Simulation summary

compound & symmetry & case & theory & electronic density of states near the Fermi level (within about 0.2 eV) [states/eV per atom] \\
\hline
MgYbGa4 & #187 & (11-20) surface plane, 4.4 Å film & GGA-PBEsol & 0.809 \\